Computed values

crystal; symmetry; case; experiment; functional; remark; electron affinity [eV]
AlSb; F-43m; (110) surface, 8.7 Å film; electron affinity = 3.65 eV (single crystal, (110) face, photoelectric threshold minus gap); SCAN; -; 4.22
GeBi2Te4; R3m; sheet, 1 layer; -; rev-vdW-DF2; doubtful; 4.43
CsCl-type caesium iodide; -; (110)-oriented surface, 16.5 Å film; CsI (Pm-3m): electron affinity = 0.1 eV; PBE; -; 1.59
InGaAlAs3; Imm2; (010) surface, 4.1 Å film; -; HSE06@PBE; -; 3.53
AlGa5N6; P31m, #157; (10-10)-oriented surface, 4.8 Å film; -; PBE; -; 4.24
zinc silicon nitride; R-3m, #166; (11-20)-oriented surface, 8.5 Å film; -; PBEsol; -; 4.01
dicopper sulfide; -; slab model of the (001) surface, about 8 Å thick, with Au for the outermost Cu; -; LDA; -; 4.23
magnesium germanium nitride; P3m1, #156; (11-20)-oriented surface, 8.0 Å film; -; PBEsol; -; 4.17
InLiAsCl; R3m, #160; (11-20)-oriented surface, 8.4 Å film; -; PBE+D4; -; 3.56
GeS; -; sheet; -; rSCAN; doubtful: it relaxed to a cell whose proportions differ from the given one's by over 8%; 3.40
2H-gallium monosulfide; -; ultrathin sheet, 4 layers; -; PBE+D3(BJ); -; 3.94
chromous bromide; C2/m, #12; ultrathin sheet, 4 layers; -; PBEsol; not the ground state; 4.57
ordered CdSe0.5Te0.5; P3m1, #156; (11-20)-oriented surface, 4.4 Å film; -; PBEsol; -; 3.33
Pb3S2Se; C2/m, #12; (100)-oriented surface, 12.9 Å film; -; HSE06; -; 3.42
InAgI4; P2/m, #10; ultrathin sheet, 1 layer; -; HSE06; -; 4.65
LiGaO2; P4/mmm; (110) surface, 6.4 Å film; -; PBE; -; 5.12